BaCaSb (barium calcium antimonide) (P4/nmm, no. 129), (100) face, 7.4 Å thick film
functional: DFT-LDA
remark: doubtful: it includes the strain energy of another functional's geometry
specific surface energy: 0.61 J m⁻²

(11-20)-oriented GaAl3P2As2 surface (P3m1, no. 156), 7.9 Å thick film
functional: HISS
EA: 3.59 eV

intermetallic YPd2Al (P63/mmc, no. 194), neutral Al-on-Y antisite (AlY), 32 atoms per supercell
functional: AM05
density of states within about 0.4 eV of the Fermi energy: 0.523 states/eV per atom

WMo3Se4Te4 (Cm, no. 8), two-dimensional crystal, 1 ML
functional: DFT-LDA
remark: doubtful
EA: 4.35 eV

(100)-oriented Ag5F4Br surface (I4/m, no. 87), 11.7 Å thick film
functional: DFT (r2SCAN)
theoretical smallest direct gap: 0.956 eV

Rb4SbAsSn2H2 (Pm, no. 6)
functional: PET-OMat-S (machine-learned potential)
formation energy from the elements: -0.32 eV/atom

KRh2P2 (I4/mmm), (100) surface, 5.8 Å film
functional: hybrid DFT (HSE06)
density of states within about 0.2 eV of the Fermi energy: 0.541 states/eV per atom

HgZnSe2 (mercury zinc selenide) (Cm, no. 8), (010) face, 6.2 Å thick film
functional: DFT (r2SCAN)
specific surface energy: 0.31 J m⁻²

BeZnSe2 (beryllium zinc selenide) (Pmn21, no. 31), (100) face, 9.5 Å thick film
functional: HLE17
ionization potential (IP): 7.40 eV

Ta2Pd9Zn (P4/mmm), neutral Pd-on-Ta antisite, 24-atom cell
functional: HISS
density of states within about 0.4 eV of the Fermi energy: 0.311 states/eV per atom

SrCeN2 (strontium cerium nitride) (R-3m, no. 166), neutral Sr vacancy (VSr), 28 atoms per supercell
functional: DFT (PBEsol)
mean outward NN displacement Δr around the defect: 0.217 Å
max. displacement of host atoms: 0.226 Å

MgTl2SnS4 (magnesium thallium tin sulfide) (I-42m, no. 121), Ga substitutional on Sn (GaSn), 1 out of 4
functional: DFT (r2SCAN)
length of lattice vector a: 7.784 Å
c-axis lattice parameter: 6.560 Å
⟨d⟩ from the doped site to its 4 NNs: 2.310 Å
ΔV_atom/V_atom: -3.269 %